DD-PBE0 on HSE06 geometries run on 2H-aluminum nitride, palladium substitutional on aluminum, charge -1, spin 1, about Cs symmetry, nucleus: Al with 4 N at 1.84 to 1.90 Å, 3.17 Å from the atom with the most spin, mean of 2 alike finished: ²⁷Al quadrupolar coupling constant = -4.79 MHz, Voronoi spin population of the atom = 0.004 electrons
BEEF-vdW on rescaled rev-vdW-DF2 geometries run on In in place of one Si atom 2.6 Å below the Si/Ti-terminated Ti5Si3(0001) surface (remark: the same calculation in rev-vdW-DF2 missed its lab check on pure metals; reference state: run without spin, though it may be magnetic) finished: segregation energy E_seg with respect to the same type of site at a depth of 5.1 Å (negative if this site is favoured) = -0.08 eV
optB88-vdW//rev-vdW-DF2 run on Mo(111) slab with adsorbed Al(acac)(CH3)2, acac: acetylacetonate (remark: the same calculation in rev-vdW-DF2 missed its lab check on binding energies) finished: harmonic Gibbs free energy of adsorption at 10 Pa and 200 °C = -1.72 eV, harmonic Gibbs free energy of adsorption at 10 Pa and 300 °C = -1.38 eV, harmonic Gibbs free energy of adsorption at 10 Pa and 400 °C = -1.05 eV
ωB97M-V/SMD//B3LYP-D4 run on second intermediate in the aqueous cleavage of the Si-N bond of Si(OSiH3)2(NH2)-NHSiH3 (a cluster model of silicon oxynitride) by H2F3⁻, 3 further explicit waters, etchant at 1 mol/L, associative path; at this point: adduct finished: Si-N Wiberg bond order (bond to the leaving group) = 0.58, net atomic charge of the silicon centre from intrinsic atomic orbitals = 1.87 e, IAO atomic charge on the departing N atom = -1.00 e, Wiberg index of the Si–F bond just formed = 0.48
DD-PBE0 on HSE06 geometries run on monoclinic IGZO (space group P2/m, #10), complex formed by a lithium substitutional on zinc and a magnesium substitutional on zinc, Ga and Zn ordered in rows, charge 0, spin 1/2, about C1 symmetry, nucleus: Mg with 5 O at 1.97 to 2.17 Å, part of the defect, 4.1 Å from the atom with the most spin (remark: the isotropic part lacks core polarization) finished: isotropic hyperfine constant a(²⁵Mg) = 0.14 MHz, ²⁵Mg axial hyperfine parameter b (A∥ = a + 2b) = -0.07 MHz
ωB97M-V on a saddle from the learned potential OrbMol-v2 run on oxidative addition MoBr4(g) + CH3CH2I(g) → Mo(C2H5)Br4I(g) (remark: not checked against measurements; DFT didn't confirm this saddle; backside and radical paths weren't searched) finished: E(TS) − E(separated reactants), triplet path = 181.5 kJ mol⁻¹
transition-state theory on RPBE with r2SCAN+rVV10's prefactor run on one adsorbed Ni atom on the bare (100) surface of ZrN (remark: the same calculation in r2SCAN+rVV10 missed its lab check on barriers; the program warned about an electronic state) finished: jump rate per path along the easiest diffusion direction at 25 °C = 6100 s⁻¹, jump rate per path along the easiest diffusion direction at 100 °C = 310000 s⁻¹, jump rate per path along the easiest diffusion direction at 250 °C = 2.7e+07 s⁻¹, jump rate per path along the easiest diffusion direction at 400 °C = 3.2e+08 s⁻¹
binary-encounter-Bethe (BEB) theory on G0W0 levels//ωB97X-D3(BJ) run on gaseous PHMe2, name: dimethylphosphine (remark: not checked against measurements) finished: E(σ_max) for electron-impact ionization = 66 eV
r2SCAN+rVV10 run on OH-terminated 4H-SiC(0001) with one OH per surface Si, reaction O-H* + Si2Cl6 → O-Si(SiCl3)Cl2* + HCl (first ligand exchange; SiCl3 = trichlorosilyl), 0.98 nm² cell (remark: on the hexagonally stacked one of this polytype's two terraces) finished: change in outward dipole moment per cell from the pre-reaction to the post-reaction surface (any gaseous product removed) = -0.35 e Å
LAK on r2SCAN geometries run on amorphous gallium-zinc oxide (1:2 Ga:Zn), Zn atom (with a share of the trapped electrons; neighbours O at 1.86 and 2.18 Å; nearest metal Ga at 2.42 Å; 2.61 Å from the defect) at interstitial H (charge -1; as a hydroxyl; nearest metals Ga at 2.5 Å, Zn at 2.6 Å, Zn at 2.7 Å, Zn at 2.8 Å and Ga at 2.8 Å) (remark: such values missed their lab check; a learned potential made the glass; metals trap two of the electrons, and in HSE06 such forms are almost never as stable as charge +1) finished: QCC C_Q for Zn-67 = -47.2 MHz, EFG asymmetry parameter η = 0.78
r2SCAN+rVV10 on r2SCAN geometries run on interstitial Ru in amorphous ZrSiO4, charge 0, mean over cells (remark: not checked against measurements; a learned potential made the glass; an electronic state is unsure) finished: overall barrier to travel 10 Å from the most stable position = 2.02 eV
ωB97M-V//r2SCAN+rVV10 run on clean GaAs(001)-c(4×4)β, strained by +3.0% in its plane, neutral Sb atom on As's site, 1.35 nm² cell (remark: r2SCAN+rVV10 missed its lab check) finished: 8th-to-top-layer segregation energy (negative if favourable) = -0.71 eV, segregation energy from the eighth atomic layer to the second atomic layer (a fourfold site next to two anions) (negative if favourable) = -0.31 eV, segregation energy from the eighth atomic layer to the second atomic layer (a threefold site next to one anion) (negative if favourable) = -0.42 eV, segregation energy from the eighth atomic layer to the fourth atomic layer (negative if favourable) = -0.21 eV, segregation energy from layer 8 to layer 6, negative if favorable = 0.04 eV
HSE06//r2SCAN+rVV10 run on fluorinated monoclinic ZrO2(001), with 7.5 bridging F per nm², after replacing 1.9 O per nm² by 2 F each, removal of one surface atom as ZrF4(g), 1.07 nm² cell (remark: not checked against measurements; a rebuilt layer, which a real surface needn't reach; an upper bound) finished: E_rem, lowest value among the sites found, any ligands sourced from the surface = 3.36 eV
HISS run on cubic aluminum arsenide, missing arsenic atom, net spin 0 μB at charge +3 and 1 μB at charge +2 (remark: one charge is never the lowest (negative U); other motions may carry the capture; such barriers missed their lab check, and real ones can be far lower) finished: electron capture barrier from Marcus theory (initial charge state +3) = 0.67 eV
r2SCAN+rVV10 on rev-vdW-DF2 geometries run on uncoated rutile-phase GeO2(110), ordered monolayer of the carboxylic acid C19H38O2 (R-COOH → RCOO* + H*, R = octadecyl, H* on a surface anion), 4.2 molecules per nm², 3 per cell (remark: not checked against measurements; sensitive to the slab's thickness) finished: ΔE_rxn per molecule (vs uncoated surface + gas, negative if favourable) = -3.45 eV
binary-encounter-Bethe (BEB) theory on G0W0 levels//ωB97X-D3(BJ) run on gaseous TeO2Br2, name: dibromodioxotellurium (remark: not checked against measurements) finished: E(σ_max) for electron-impact ionization = 74 eV
r2SCAN-D4/SMD//B3LYP-D4 run on the aqueous cleavage of the W-O bond of WO2(OH)-OWO2OH (a cluster model of WO3) by water, 1 further explicit water, in pure water, hydrolysis (remark: this method missed its lab check; the metal has fewer neighbors than in many solids, so may react far more easily than its film; the metal may hold too few waters; ωB97M-V's barriers on metals are below measured ones; forms with a further bridge, which can be much lower, were left out) finished: Gibbs free energy barrier at 25 °C (largest rise from the reactants or any preceding minimum) = 32.7 kJ mol⁻¹, decadic logarithm of the Eyring–Polanyi rate per bond in s⁻¹ at 25 °C in neat water = 7.1
optB88-vdW on rev-vdW-DF2 geometries run on (110) face of bare tantalum, ordered monolayer of the carboxylic acid C7H5F9O2 (R-COOH → RCOO* + ½ H2, R = 1H,1H,2H,2H-perfluorohexyl), 3.26 molecules per nm², 1 per cell (remark: this kind of calculation missed its lab check; such changes were mostly too negative; noisy by about 0.05 eV; a carboxylate has bent over, and binds through its carbon too) finished: coating-induced work function change = 0.44 eV
rev-vdW-DF2 run on H-capped Ge(111) (every first-layer Ge bearing a single H), ordered monolayer of the alkyne C20H38 (Ge-H* + R-C≡CH → Ge-CH=CHR*, R = octadecyl) (remark: this kind of calculation missed its lab check) finished: packing density with the lower energy per molecule (3.61 vs. 4.81) = 4.81 molecules/nm²
r2SCAN+rVV10//rev-vdW-DF2 run on H2(ad) → 2 H(ad) on the MeCp-precovered Rh(211) surface, 2.2 MeCp per nm², 1.78 nm² cell (remark: the same calculation in rev-vdW-DF2 missed its lab check on clean surfaces' barriers; no saddle, as the path falls straight to the products; the slab's lower magnetic state isn't used) finished: height of the proposed path's energy maximum above the individually adsorbed products = 0.69 eV
rev-vdW-DF2 run on bond scission in Mo(PF3)4* to give Mo(PF3)3* and PF3* on a β-Mo2N(001) slab terminated by Mo and N atoms (remark: this method missed its lab check) finished: activation energy (E_a) relative to the adsorbed reactant state = 0.08 eV
r2SCAN run on tetragonal titanium aluminide (space group P4/mmm, #123), L10 structure, in shear on (111) along [11-2], other stresses relaxed (remark: run without spin, though a magnetic state lies lower at the highest stress; past the first instability in r2SCAN) finished: separation of the neighboring titanium atoms pulled apart most when sheared to 14% strain = 2.997 Å, separation of the neighboring titanium atoms pulled apart most when sheared to 17.5% strain = 3.048 Å, separation of the neighboring titanium atoms pulled apart most when sheared to 21% strain = 3.099 Å, separation of the neighboring titanium atoms pulled apart most when sheared to 22.8% strain = 3.124 Å, separation of the neighboring titanium atoms pulled apart most when sheared to 24.5% strain = 3.147 Å
rev-vdW-DF2 run on (111) face of bare platinum, ordered monolayer of the sulfonic acid C4H10O3S (R-SO3H → RSO3* + ½ H2, R = butyl), 4.28 molecules per nm², 2 per cell (remark: not checked against measurements) finished: work function of the surface without the monolayer = 5.99 eV
BEEF-vdW on rescaled rev-vdW-DF2 geometries run on diffusion of N toward the bulk at the Si/Ti-terminated TiSi(210) surface, axes b < c < a, 1.0 N atoms/nm², from its most stable site on the surface to that up to 2.15 Å deep (remark: not checked against measurements; a lower route may have been missed) finished: overall barrier height excluding zero-point energy = 1.40 eV
r2SCAN run on polar orthorhombic (Pca21) ZrO2 with V on 6.25% of the cation sites and N on 3.12% of the anion sites, stress-free, one quasi-random Zr30V2O62N2 cell (remark: not checked against measurements) finished: mean optical dielectric constant = 5.20
BEEF-vdW on rev-vdW-DF2 geometries run on bare hexagonal La2O3(0001), ordered monolayer of the thiol C18H38S (R-SH → RS* + H*, R = octadecyl, H* on a surface anion), 3.74 molecules per nm², 2 per cell (remark: this kind of calculation missed its lab check; such changes were mostly too negative; includes a rearrangement of the surface) finished: work function change upon coating (vacuum level shift, no band bending) = -0.36 eV
r2SCAN run on trigonal Ni2Al3 (space group P-3m1, #164), vacancy-mediated iridium diffusion, on Ni's site, paired with a vacancy of Ni finished: Q_B(Ir, TS) from Bader charge analysis = -2.78 e, μ(Ir) at the transition state = 0 μB, saddle-point relaxation volume = 7.9 Å³, closest Ir-Al contact in the saddle-point configuration = 2.30 Å
r2SCAN+rVV10 run on isolated Ru adatom at the B-type step (triangular microfacet) on Os(0001) (remark: this method missed its lab check on metal adatoms; functionals disagree on its spin) finished: adatom adsorption energy at the lower step edge, referenced to the isolated atom (negative if bound) = -6.149 eV
RPA on r2SCAN's orbitals run on an extra K atom in amorphous Y2O3, charge +1, mean over cells (remark: not checked against measurements; a learned potential made the glass; from 1 of 2 cells) finished: change in the 10 Å migration barrier from the lowest site, relative to r2SCAN = 0.15 eV
r2SCAN run on ZrPtGa (space group P-62m) (remark: not checked against measurements; the lattice has imaginary phonons at 295 K in one or more functionals) finished: PDOS_Zr-s(E_F)/ΣPDOS(E_F) = 3 %, percentage Zr p character of the projected density of states at the Fermi level = 3 %, Zr d-state weight in the summed PDOS at E_F = 53 %, PDOS_Pt-s(E_F)/ΣPDOS(E_F) = 1 %, percentage Pt p character of the projected density of states at the Fermi level = 4 %, Pt d-state weight in the summed PDOS at E_F = 16 %
G0W0 from r2SCAN + r2SCAN relaxation energies run on monoclinic YAl3N4 (space group Cm, #8), vanadium substitutional on yttrium, an ordered alloy (remark: less sure for a partly filled d or f shell; the host's gap may be too narrow; not converged with the cell's size; not checked against measurements) finished: (+1/+2) thermodynamic transition level above the valence band edge = 1.64 eV
HISS run on C vacancy near the interface of nitrided SiO2 on the polar faces of 4H-SiC, 1.3 Å into the 4H-SiC from interface 1, the Si face, (0001), of 4H-SiC against nitrided SiO2, at a site bonded to 4 Si (remark: one site in one model; shallow levels aren't counted; the defect moves or rebonds away from this site) finished: favored charge state with the Fermi energy at the 4H-SiC VBM = 2 e, equilibrium defect charge with E_F aligned to the bottom of the conduction band of 4H-SiC = -2 e